We ran GGA-PBEsol on the band of the Hf-Cl stretch of Cl bonded to Hf (mixed with the Hf-N stretch of NH2 bonded to Hf and Si; one mode per cell) at the reacting site after the step N-H* + HfCl4 → N-HfCl3* + HCl on amorphous Si3N4 with 4.3 NH2 and 4.3 NH per nm² (1.2 nm² cell) (remark: not checked against measurements; one small patch, and a learned potential made the glass; the product may have lower forms; less sure, as it couples to atoms that were held) and found that its infrared intensity I_⊥ (per cell, field perpendicular to the surface plane) is 26 km/mol.

When a Ge vacancy with added H near the interface of pseudomorphic Si0.5Ge0.5 on Si(001) (Si0.5Ge0.5 side of interface 1, d = 3.5 Å) is calculated with HSE (remark: one site in one model), the net spin polarization N↑ − N↓ in charge state -1 is 0.00 μ_B, the shortest bond length of the H atom, to Si, charge state -1 is 1.485 angstrom and the intrinsic atomic orbital charge, H atom, q = -1 is -0.08 e.

We ran HSE06 on r2SCAN geometries on an O atom (bonded to 1 In and 3 Zn; 3.06 Å from the defect) at an O vacancy holding two H (charge 0; as two H on metals; the missing O was bonded to 1 In and 3 Zn; nearest metals Zn at 1.9 Å, Zn at 2.0 Å, In at 2.1 Å, Zn at 2.7 Å and Zn at 2.9 Å) in amorphous ternary oxide containing indium and zinc in a mole ratio of 1 to 2 (remark: such values missed their lab check; a learned potential made the glass) and found that its C_Q(¹⁷O) is 1.55 MHz.

We ran binary-encounter-Bethe (BEB) theory on G0W0 levels//ωB97X-D3(BJ) on gaseous GaH3(thf) (name: trihydrido(tetrahydrofuran)gallium) (remark: this method missed its lab check) and found that its maximum total electron-impact ionization cross section is 16.6 Å².

When the gallium-fluorine pair (Ga_Si–F_i) in 4H-SiC (4H polytype, charge -1, spin 1/2, on the hexagonal site of Si, about C1 symmetry, nucleus: C with 4 Si at 1.88 to 1.89 Å, 2.81 Å from the atom with the most spin) is calculated with r2SCAN on HSE06 geometries (remark: this charge is never the stable one; in a test radical the isotropic part was over 25% off the all-electron value), the ¹³C isotropic hyperfine parameter a_iso is 25.1 MHz and the ¹³C anisotropic hyperfine parameter b (A∥ = a + 2b) is 5.90 MHz.

When a Hf atom (bonded to 5 O at 1.99 to 2.16 Å; 2.4 Å from the defect's centre; 0.4 Å into the amorphous HfO2 from the interface) at an O vacancy (charge +2; 0.6 Å into the amorphous InGaZn4O7 from the interface) in a stack of a-HfO2-coated a-InGaZn4O7 is calculated with r2SCAN ΔSCF on HSE06 geometries (remark: atoms' shifts narrowly missed their lab check; one small model of the interface; includes a wider rearrangement of the stack; the frozen core made Hf's shifts 21% too large in test molecules), the Hf 4f binding energy shift relative to the average inside the defect-free amorphous HfO2 is 0.42 eV.

We ran HSE06 ΔSCF on r2SCAN+rVV10 geometries on a Si atom (bonded to 3 H and N) of intact adsorbed SiH3(NMe2) on amorphous HfO2 with 6.7 OH per nm² (coverage 0.84 per nm²) (remark: not checked against measurements; one small patch, and a learned potential made the glass) and found that its core-level Si 2p3/2 binding-energy shift (relative to Si bonded to 3 H and N in gaseous SiH3(NMe2)) is -0.75 eV.

We ran PBEsol ΔSCF on r2SCAN+rVV10 geometries on a C atom (in C6H5CoO; bonded to O and Co, and to 2 Cu of the surface) of the adsorbed product of the step CoCp(CO)2 → Co(C5H5)(CO)* + CO* on bare Cu(110) (coverage 0.93 per nm²) (remark: its lab check passed, but had no case like this; the product may have lower forms) and found that its C 1s core-level binding energy relative to E_F (calibrated against one experimental peak) is 285.78 eV.

We ran HSE on a regular Si–Si bond with a single additional F atom, near the SiO2/unstrained Si0.5Ge0.5(001) interface (Si0.5Ge0.5 side of interface 2, d = 0.7 Å) (remark: one site in one model; the passivant doesn't stay bonded at the defect; not checked against measurements) and found that its ΔE_b (positive if bound) with respect to F_i 8.8 Å deep in the Si0.5Ge0.5, E_F at midgap(Si0.5Ge0.5) is 1.00 eV and its energy gained by moving F from an interstitial site 8.8 Å into Si0.5Ge0.5 to the bound site, E_F at the conduction-band edge of Si0.5Ge0.5 is 1.04 eV.

When the lithium-sodium pair (Li_Zn–Na_Zn) in ZnO (minimum-energy configuration at every charge state) is calculated with HSEsol (remark: not checked against measurements), the relaxation volume ΔV_rel of the -1 charge state, Fermi energy at the valence band edge is 2.8 Å³, the defect relaxation volume in charge state -1 at E_F = E_CBM is 0.5 Å³, the gradient of formation energy against tensile biaxial strain, (001) plane, charge -1, p-type limit (E_F at VBM) is -18 meV/%, the strain derivative of the defect formation energy for uniaxial stress along [100] (tensile strain positive), charge state -1, E_F at the VBM, minimum over defect orientations is -11 meV/% and the max ∂E_form/∂ε for [100] uniaxial stress, tension positive, maximum taken over orientations, charge state q = -1, ε_F = VBM is 6 meV/%.

We ran rev-vdW-DF2 on the dissociation of adsorbed HfI3 into adsorbed HfI2 and I on the Hf/N-terminated HfN(100) surface and found that its TS Hf···I distance (bond cleavage) is 3.56 angstrom, its imaginary frequency of the transition state (magnitude, rigid slab) is 29 cm-1, its q_Bader(ads) at the TS is -0.73 e and its zero-point vibrational energy correction to the forward reaction barrier is -0.01 eV.

We ran PBE0-D3(BJ)//ωB97X-D3(BJ) on the gas-phase dissociation P(NH2)(OtBu)2 → P(NH2)(OtBu) + OtBu (remark: not checked against measurements) and found that its BDE(0 K) is 3.66 eV.